LAK with a full core hole on r2SCAN geometries gives an O atom (neighbours In at 2.08 Å (which has 5 O), In at 2.13 Å (6 O), In at 2.27 Å (6 O), In at 2.47 Å (7 O)) in amorphous In-Ga mixed oxide with a molar In-to-Ga ratio of 2:1 (defect-free, melt-quenched sample 8, broadened by 1 eV, energy scale aligned to the experimental peak of ZnO) (remark: not checked against measurements; a learned potential made the glass) a peak cross-section of the O K-edge absorption (1st of 4 peaks) of 1.06 Mb, a peak cross-section of the O K-edge absorption (2nd of 4 peaks) of 0.69 Mb, a peak cross-section of the O K-edge absorption (3rd of 4 peaks) of 0.34 Mb and a peak cross-section of the O K-edge absorption (4th of 4 peaks) of 0.37 Mb.